Calculated properties

Al2PSb in Pmn21 was studied in vdW-DF2, where its heat of formation equals -0.5 eV atom⁻¹.

The (100) surface of Y2ScIn2 in P4/mbm (15.6 Å film) was studied in DFT-LDA (remark: doubtful: it includes the strain energy of another functional's geometry), where its surface energy per unit area equals 1.5 J/m2.